First-principles data

* a-InGaZnO4 (cooling rate 3 K/ps), O atom (neighbours Ga at 1.87 Å (which has 4 O), Zn at 1.99 Å (4 O), In at 2.04 Å (5 O)), pristine, quenched model 2: HSE06 ΔSCF on r2SCAN geometries (remark: not checked against measurements; a learned potential made the glass) O 1s XPS binding energy shift vs. the mean over O atoms in the defect-free film 0.19 eV